{"formula": "bare (-111) surface of monoclinic HfO2", "case": "reaction H2 → H* + H* (dissociative adsorption), calculated in a cell of 1.31 square nanometers", "xc": "r²SCAN+rVV10", "final length of the H-O bond formed in the reaction [Å]": 0.97, "final length of the H-Hf bond formed in the reaction [Å]": 1.89}